First-principles data

## hydroxylated α-cristobalite SiO2(101) (single silanols, 4.9 OH/nm²), C atom (in C6H15O3Si; bonded to 2 H, O and C; one of 3 alike) of the adsorbed product of the step O-H* + Si(OEt)4 → O-Si(OEt)3* + EtOH, coverage = 0.61/nm2
HSE06 ΔSCF on r2SCAN+rVV10 geometries results
remark: not checked against measurements; the product may have lower forms
core-level C 1s binding-energy shift (relative to C bonded to 2 H, O and C in gaseous Si(OEt)4): 0.21 eV

## clean Ru(0001), C atom (bonded to H, 2 C and Hf, and to Ru of the surface; one of 5 alike) of intact adsorbed HfCp2Me2, coverage = 0.99/nm2
PBEsol ΔSCF on r2SCAN+rVV10 geometries results
remark: not checked against measurements; at best metastable, as a reacted form is lower
core-level C 1s binding-energy shift (relative to C bonded to H, 2 C and Hf in gaseous HfCp2Me2, after adding the adsorbate-free surface's work function): -0.14 eV

## adsorbate-free (111) surface of CoSi2 with Si/Co/Si as its top three atomic layers, C atom (in C2H5Zn; bonded to 2 H, C and Zn) of reacted ZnEt2 (split into C2H5Zn (on Co and Si) and C2H5 (on Si)), coverage = 0.91/nm2
PBEsol ΔSCF on r2SCAN+rVV10 geometries results
remark: not checked against measurements; other products may be lower
core-level C 1s binding-energy shift (relative to C bonded to 2 H, C and Zn in gaseous ZnEt2, after adding the adsorbate-free surface's work function): -1.63 eV

## bare monoclinic HfO2(-111), C atom (bonded to 3 C and Ru; one of 2 alike) of intact adsorbed Ru(EtCp)2, coverage 0.76 per nm²
HSE06 ΔSCF on r2SCAN+rVV10 geometries results
remark: not checked against measurements
core-level C 1s binding-energy shift (relative to C bonded to 3 C and Ru in gaseous Ru(EtCp)2): 0.18 eV

## Mo(110)-(2×1)-O (θ = 1/2, 3-fold hollow sites), C atom (bonded to 3 H and C) of intact adsorbed EtOH, coverage = 0.89/nm2
PBEsol ΔSCF on r2SCAN+rVV10 geometries results
remark: not checked against measurements; the hole is probably overscreened in this small cell
core-level C 1s binding-energy shift (relative to C bonded to 3 H and C in gaseous EtOH, after adding the adsorbate-free surface's work function): 0.14 eV

## bare (0001) surface of α-Al2O3, C atom (bonded to 3 H and N; one of 8 alike) of intact adsorbed Zr(NMe2)4, coverage = 0.73/nm2
HSE06 ΔSCF on r2SCAN+rVV10 geometries results
remark: not checked against measurements
carbon 1s binding energy minus that of carbon bonded to 3 hydrogen atoms and one nitrogen atom in gaseous Zr(NMe2)4: -0.20 eV

## Si(100)-(2×1), with one OH and one H on each dimer, and every OH on the same side of the row, C atom (in C5H9N2, which has no bond to the surface; bonded to 3 H and N; C-N 1.46 Å) of reacted 1,3-dimethylimidazol-2-ylidene (turned into C5H9N2 (with H from the slab, with no bond to the surface)), coverage 0.85 per nm²
HSE06 ΔSCF on r2SCAN+rVV10 geometries results
remark: not checked against measurements; other products may be lower
core-level C 1s binding-energy shift (relative to C bonded to 3 H and N in gaseous IMe): -0.29 eV

## clean NiSi(010) surface (indexed in Pnma with b as the shortest axis), C atom (bonded to 3 H and C) of intact adsorbed EtCOOH, coverage = 0.89/nm2
RPBE ΔSCF on r2SCAN+rVV10 geometries results
remark: not checked against measurements; the thin slab distorts; the surface is metastable, as it has a lower form; at best metastable, as a reacted form is lower; a bond of the surface opens
ΔBE (C 1s, adsorbate-free surface WF added) vs. C bonded to 3 H and C in EtCOOH gas: -1.87 eV